Simulation summary

interstitial hydrogen in amorphous indium tungsten oxide (In:W = 5:1) (165-atom sample no. 5) was studied in HISS (remark: a learned potential made the glass; not checked against measurements), where its E$_c$ − E(+1/-1) between the ground-state sites of the two charge states (q = -1: hydride only) equals -0.27 eV and its E$_C$ − ε(+1/-1) with each charge state at its lowest-energy site equals 0.08 eV.
Nb_N defect in a freestanding h-BN monolayer was studied in r2SCAN+rVV10 (remark: the same atoms are lower as another defect; the conduction band edge is a weakly bound state; such values missed their lab check), where its donor ionization energy (1+/0) equals 4.00 eV and its acceptor level (0/1-) below E$_c$ equals 1.47 eV.
an interstitial O2 molecule in amorphous In-Ga-Zn oxide (In:Ga:Zn = 3:1:2) (mean over sites beside voids) was studied in HSE06 (relaxed in HSE06) (remark: a learned potential made the glass; not checked against measurements, and a related check on crystals missed), where its acceptor level (0/1-) below E$_c$ equals 0.49 eV.
Within r²SCAN, O-site N in amorphous In-Zn mixed oxide ([In]:[Zn] = 5:1) (at an O site originally bonded to In at 2.05 Å, In at 2.09 Å, In at 2.09 Å) (remark: a learned potential made the glass; not checked against measurements, and a related check on crystals missed; a single hole may be bound too weakly; one site in one model; may include the glass's own relaxation; in a larger cell the conduction band may take its electrons; includes a lasting rearrangement of the glass) is found to have a donor ionization energy (1+/0) of -0.27 eV and a donor level (1+/0) above E$_v$ of 1.00 eV.
interstitial hydrogen in amorphous indium tin oxide (In:Sn = 5:1) (155-atom sample no. 5) was studied in HISS (remark: a learned potential made the glass; not checked against measurements), where its E$_c$ − E(+1/-1) between the ground-state sites of the two charge states (q = -1: hydride only) equals -1.25 eV and its E$_C$ − ε(+1/-1) with each charge state at its lowest-energy site equals -0.96 eV.
oxygen interstitial (O_i) in a-In-Ga-Zn-O with In:Ga:Zn = 2:1:2 (at a site where it rests at charge 0 as a peroxide ion, with O bonded to Ga at 1.97 Å, In at 2.24 Å, and O bonded to Zn at 1.98 Å, Zn at 2.00 Å, Zn at 2.43 Å) was studied in HSE06 (relaxed in HSE06) (remark: a learned potential made the glass; not checked against measurements, and a related check on crystals missed; one site in one model; includes a lasting rearrangement of the glass), where its acceptor level (0/1-) below E$_c$ equals 0.41 eV and its acceptor ionization energy (0/1-) equals 1.85 eV.
Br on O's site in rutile TiO2 in P42/mnm was studied in HSE06 (remark: the host's gap is unsure; this method missed its lab check), where its donor ionization energy (1+/0) equals 0.20 eV.
Cl on O's site in amorphous In-Ga oxide (In:Ga = 1:2) (mean over sites) was studied in DD-PBE0 (remark: a learned potential made the glass; not checked against measurements; some of its traps are shallow in r2SCAN, and may ionise in a larger cell), where its transition level (1+/1-) below E$_c$ equals -0.16 eV.
hydrogen interstitial (H_i) in a-In-Ga-Zn-O with In:Ga:Zn = 1:1:2 (162-atom sample no. 1) was studied in HSE06 (remark: a learned potential made the glass; not checked against measurements; the RPA puts such levels lower in energy), where its E$_C$ − ε(+1/-1) with each charge state at its lowest-energy site equals -0.53 eV.
Within HSE06, oxygen interstitial (O_i) in a-In-Ga-Zn-O with In:Ga:Zn = 2:1:1 (at a site where it rests at charge 0 as a peroxide ion, with O bonded to In at 2.25 Å, In at 2.34 Å, and O bonded to In at 2.23 Å, In at 2.29 Å, In at 2.30 Å) (remark: a learned potential made the glass; not checked against measurements, and a related check on crystals missed; a single hole may be bound too weakly; one site in one model; includes a lasting rearrangement of the glass) is found to have a double acceptor level (1-/2-) below E$_c$ of 1.31 eV and a double acceptor level (1-/2-) above E$_v$ of 0.81 eV.
In on Mo's site in 2H-MoS2 in P63/mmc was studied in HSE06 (remark: a lower state may be missing; not checked against measurements), where its double acceptor level (1-/2-) below E$_c$ equals 0.34 eV.
Within HSE06, interstitial hydrogen in amorphous indium germanium oxide (In:Ge = 5:1) (155-atom sample no. 5) (remark: a learned potential made the glass; not checked against measurements; the RPA puts such levels lower in energy) is found to have an E$_c$ − E(+1/-1) between the ground-state sites of the two charge states (q = -1: hydride only) of -1.19 eV and an E$_C$ − ε(+1/-1) with each charge state at its lowest-energy site of -0.74 eV.